- the gas-phase ligand exchange NiHCl + SiH4 → NiH2 + SiH3Cl: ωB97M-V//ωB97X-D3(BJ) κ_Eckart (highest TS, 100 °C) 1, κ_Eckart (highest TS, 200 °C) 1, κ_Eckart (highest TS, 300 °C) 1, κ_Eckart (highest TS, 400 °C) 1